First-principles data

compound, space group, system, functional, remark, result
the reaction cyclo[C(CH3)CH(O)CHCHCH]* → (MeCp)* + O* on Ir(100), -, -, harmonic transition-state theory on rev-vdW-DF2, this method missed its lab check on barriers, decadic logarithm of the forward rate coefficient in s⁻¹ at 200 °C 7.4; decadic logarithm of the forward rate coefficient in s⁻¹ at 300 °C 8.4; decadic logarithm of the forward rate coefficient in s⁻¹ at 400 °C 9.1; base-10 logarithm of the per-site reverse rate constant in s⁻¹ at 300 °C and unit coverages 0.4
Si4O5N2 (amorphous), -, "reaction Si-O + HBr → Si-Br + H-O of one molecule with one Si-O bond, one site selected for a low-lying transition state and product, d(Si–O) = 1.64 Å, ∠Si–O–Si = 94°, attacked Si with 3 O and 1 N neighbors, leaving O with 2 Si", PBE0-D3(BJ) on r²SCAN+rVV10 geometries, a learned potential made the glass, "theoretical Γ-point band gap of the cell before the molecule is introduced 5.80 eV; theoretical Eg(Γ) of the cell in the reactant complex 5.81 eV; theoretical Eg (Γ point, TS) 5.27 eV; theoretical supercell band gap at Γ in the product state 5.78 eV"
MgZn3Se4, "P-43m, #215", "Gd at the Mg position (GdMg), alloy with an ordered atomic arrangement", DD-RSH-CAM, -, "nearest-neighbour Gd–Se distance, charge state +1 2.72 Å; magnitude of the Gd displacement from its lattice site for defect charge +1 0.01 Å"
O-modified W(110) (1.2 O nm⁻² added to the bare surface), -, "recoil ejection of WO from the surface, kick along the outward normal to the group WO as a whole with ligands that it shared with its neighbours, which has 10 W-W and 2 O-W bonds to the surface and whose W lies 1.16 Å below the highest atom, 0.85 nm² cell at 0 K", RPBE on r²SCAN geometries, the same calculation in r2SCAN missed its lab check on differences between elements' cohesive energies, "E_removal (neutral WO to infinite separation, unrelaxed) 11.20 eV"
4H-silicon carbide, -, "complex formed by P at the Si position and N at the C position (PSi–NC), 4H polytype, charge 0, Cs symmetry, local vibrational mode: the 2nd highest of 3, mostly of atoms other than the defect's P and N, in a phonon gap", DFT (r2SCAN), -, fractional contribution to the mode kinetic energy from a Si neighbour 2.51 Å away from the P of the defect 0.03
alpha-quartz SiO2, P3221, "C on Si's site next to Zr on Si's site, charge +1, spin 1/2, about C1 symmetry, nucleus: Zr with 4 O at 1.90 to 2.07 Å, part of the defect, 2.98 Å from the atom with the most spin", r²SCAN on HSE06 geometries, -, CQ(⁹¹Zr) 30.8 MHz; local spin population from Voronoi analysis -0.002 electrons
"Br-adsorbed Ag(111) (θ = 1.2 Br/nm², initially adsorbate-free surface)", -, "reaction Br(g) → Br(surface), 0.86 nm² slab cell", r²SCAN+rVV10, this method missed its lab check, "integral reaction energy at this coverage, averaged from zero coverage -3.13 eV"
gaseous GaCl(OEt), -, name: chloro(ethoxo)gallium, G0W0@ωB97X-D3(BJ)//ωB97X-D3(BJ), not checked against measurements, "BE of occupied level 1 (levels counted from the highest, degeneracies grouped) 8.8 eV; BE of occupied level 2 (levels counted from the highest, degeneracies grouped) 10.7 eV; BE of occupied level 3 (levels counted from the highest, degeneracies grouped) 11.0 eV; BE of occupied level 4 (levels counted from the highest, degeneracies grouped) 11.7 eV; BE of occupied level 5 (levels counted from the highest, degeneracies grouped) 11.7 eV; BE of occupied level 6 (levels counted from the highest, degeneracies grouped) 11.8 eV"